{"formula": "Co substituting for Al at the coincidence interface of IrAl(110) with O-terminated α-quartz SiO2(0001)", "case": "one solute atom per 1.27 nm², matched at 10:6 surface cells, rotated by 0°, SiO2 strained by 1.4% and -0.6%", "xc": "r2SCAN", "remark": "not checked against measurements; an idealized interface, with no sites tried inside the SiO2; the partner has distorted; the host has moments that may be an artifact; the conductor would break within itself first; the fracture surfaces are metastable; the bare oxygen-rich face may have a lower form", "surface segregation energy of a substitutional solute from bulk IrAl onto the IrAl fracture surface (< 0 when bound) [eV]": 0.03}